First-principles data

SnGeSi10 [Pm]; WC (remark: doubtful: it includes the strain energy of another functional's geometry); excess enthalpy over a mechanical mixture of P21/m GeSi₅ and P21/m SnSi₅: 3.855 meV atom⁻¹